{"formula": "trigonal AuCuCoSn", "sg": "P3m1", "xc": "DFT-PBEsol", "E_f [eV atom⁻¹]": 0.2}
{"formula": "monoclinic InGaAsP", "sg": "Cc", "xc": "r²SCAN+D3(BJ)", "E_f [eV atom⁻¹]": -0.4}